First-principles data

| Formula | System | Functional | Remark | Result |
|---|---|---|---|---|
| the aqueous oxidation of the Ge-Ge bond of Ge(GeH3)2(OH)-GeH3 (a cluster model of germanium) by H2SO5 | 3 further explicit waters, etchant at 1 mol/L, its parts already together, one-step oxidation | ωB97M-V/SMD//B3LYP-D4 | this method missed its lab check; probably too high, as this functional overestimates saddles with a long O-O bond | electronic energy of the transition state relative to the separated reactants (2 Ge-O bonds form, Ge-Ge breaks, O-O breaks and H transfer) 53.6 kJ/mol |
| the aqueous cleavage of the Si-Cl bond of Si(SiH3)3-Cl (a cluster model of silicon after a halogen's etch) by OH⁻ | no further explicit waters, etchant at 1 mol/L, direct path with no adduct | ωB97M-V/SMD//B3LYP-D4 | this method missed its lab check; no saddle was found, so a constrained structure stands in for it; with so few waters the separated reactants lie too high, so the etchant seems too reactive | electronic energy of the transition state relative to the separated reactants (Si-O forms and Si-Cl breaks) -15.4 kJ/mol |